{"compound": "Cu₂Si(101̄0) slab", "space_group": "P6̄2m", "system": "15.9 Å film", "method": "r²SCAN", "surface formation energy [J m⁻²]": 1.21}
{"compound": "BeZn₄Te₅", "space_group": "I4̄", "method": "r²SCAN", "cell volume per atom [A^3/atom]": 27.3}